Computed values

β-Si₃N₄(0001) slab terminated by 6.0 NH₂ and 6.0 NH per square nanometer of surface, Si atom (in C5H15N2Si; bonded to 2 N and C, and to N of the surface) of the adsorbed product of the step N-H* + SiMe2(NMe2)2 → N-SiMe(NMe2)2* + CH4, 0.67 nm⁻² coverage by PBEsol ΔSCF on r²SCAN+rVV10 geometries (remark: its lab check passed, but had no case like this; the product may have lower forms) → BE(Si 2p3/2) relative to E_vac of the surface prior to adsorption (single-line experimental calibration) 104.93 eV, Si 2p3/2 CLS relative to the substrate component 0.38 eV
bare Si(100), with buckled dimers (p(2×2)), surface Si atom (bonded to 3 Si, and to Cl of the adsorbate; 0.3 Å below the adsorbate-free surface's top heavy atom) beside reacted ClF3 (split into Cl (on Si) and 3 × F (on Si)), coverage 0.85 per nm² by r²SCAN ΔSCF on r²SCAN+rVV10 geometries (remark: other products may be lower) → BE(Si 2p3/2) relative to E_vac of the surface prior to adsorption (single-line experimental calibration) 105.07 eV, Si 2p3/2 CLS relative to the substrate component 0.83 eV, initial-state part of BE(Si 2p3/2) − BE(substrate Si 2p3/2) 0.57 eV, final-state contribution to the Si 2p3/2 core-level shift relative to the substrate peak 0.26 eV